First-principles data

NaCl-type barium sulfide, on the r2SCAN+rVV10 structure | r2SCAN+rVV10 with independent particles and G0W0's gap, where absorption reaches 1 per μm (remark: by direct transitions alone, 0.14 eV above the indirect gap) | calculated optical gap: 4.01 eV; vs experiment: band gap 3.81 eV (NaCl type, single crystal, 2 K, indirect, X conduction band to Gamma valence band)